Within r²SCAN, tetragonal Pd2KAs2 in I4/mmm, no. 139 is found to have a density of 5.93 g/cm³, a cohesion energy of 3.44 eV/atom and a density of states at the Fermi level of 0.489 per eV per atom.
Within the Bethe-Salpeter equation (on r2SCAN's bands), scheelite SrWO4 in I41/a is found to have a BSE-calculated electron–hole binding energy of the lowest-lying spin-singlet exciton of 2.009 eV, an E(first bright exciton) − E(S1) of 400 meV, an E(first non-dark singlet) − E(S1) of 212 meV, a total oscillator strength f_tot of the first bright exciton of 0.44 per nm³, a first bright exciton's oscillator strength in its most strongly absorbed polarisation of 1.3 per nm³ and an E(S1) − E(T1) of 260.9 meV.